{"formula": "ordered Cs₂S₀.₅Se₀.₅", "sg": "R-3m, no. 166", "case": "Te_S, 1 out of 4", "xc": "HISS", "calculated maximum gap around the Fermi energy [eV]": 2.925, "calculated gap between the highest occupied and lowest unoccupied levels [eV]": 2.925}
{"formula": "CaPt2GeSi", "sg": "P4/nmm", "case": "(100) surface, 6.4 Å film", "xc": "DFT-PBEsol", "surface energy σ [J m⁻²]": 1.10}
{"formula": "Cu₂Sc₃Zn", "sg": "P-3m1, no. 164", "case": "Vac_Zn×, 36 atoms per supercell", "xc": "DFT (r2SCAN)", "average nearest-neighbor outward relaxation at the defect site [angstrom]": 0.024, "largest host-atom relaxation distance [angstrom]": 0.182}
{"formula": "W3MoCu2Al10", "sg": "P4/mmm", "case": "Zn substituting for Al (next to 6 Al, 2 Cu, 1 Mo and 3 W), 1 in 20", "xc": "hybrid DFT (HSE06)", "substitution energy E_sub [eV]": 0.77}
{"formula": "Cu₃Ni₄Ti", "sg": "Fmmm, no. 69", "case": "Ta_Ti, 1 out of 4", "xc": "HSE12s", "density of states within about 0.4 eV of the Fermi energy [states/eV per atom]": 0.366}
{"formula": "CsHg₂InSe₄(100) surface", "sg": "I222, no. 23", "case": "13.7 Å thick film", "xc": "DFT (r2SCAN)", "electron affinity [eV]": 3.48}
{"formula": "thallium metaperiodate(001) surface", "sg": "I4₁/a, no. 88", "case": "12.6 Å thick film", "xc": "HISS", "electron affinity [eV]": 4.31}
{"formula": "RhNiCu2", "sg": "C2/m", "case": "(010) surface, 3.8 Å film", "xc": "DFT-PBEsol", "work function Φ [eV]": 4.55}
{"formula": "Ag3Hg2In3Te8", "sg": "P-4", "case": "Al substituting for Hg (site 1 of 2), 1 in 4", "xc": "BEEF-vdW", "calculated gap between the highest occupied and lowest unoccupied levels [eV]": 0.000}
{"formula": "SrAg3Ga2", "sg": "C2/m", "case": "(110) surface, 8.2 Å film", "xc": "r2SCAN+SOC", "work function Φ [eV]": 3.29}
{"formula": "CaMnRuSi₂(100) surface", "sg": "I-4m2, no. 119", "case": "6.0 Å thick film", "xc": "DFT-PBEsol", "remark": "doubtful", "spin polarisation of the electronic states near the Fermi level [%]": -19.15}
{"formula": "GeSi4C", "sg": "Imm2", "case": "neutral C-on-Si antisite (next to 1 C), 30-atom cell", "xc": "DFT (r2SCAN)", "average nearest-neighbor outward relaxation at the defect site [angstrom]": -0.311, "largest host-atom relaxation distance [angstrom]": 0.312}